DFT results

| formula | system | method | remark | Pd 3d5/2 binding energy (referenced to the Fermi level, calibrated to one measured line) [eV] | Pd 3d5/2 chemical shift referenced to the substrate's own Pd 3d5/2 line [eV] |
|---|---|---|---|---|---|
| bare Pd(111) | surface Pd atom (bonded to 9 Pd, and to F of the adsorbate; level with the adsorbate-free surface's top heavy atom; one of 3 alike) beside the adsorbed product of the step WF6 → WF5* + F*, coverage 0.95 per nm² | RPBE ΔSCF on r²SCAN+rVV10 geometries | its lab check passed, but had no case like this; the product may have lower forms | 334.79 | -0.29 |